Simulation summary

| Compound | Symmetry | Case | Theory | Electronic density of states near the Fermi level (within about 0.2 eV) [states/eV per atom] |
|---|---|---|---|---|
| NiCoGeSi | Pmn2_1 | (010) face, 15.8 Å thick | DFT (PBE) | 0.644 |
| tin carbide (SnC) | P3m1 | (11-20) face, 7.1 Å thick | DFT (PBEsol) | 0.153 |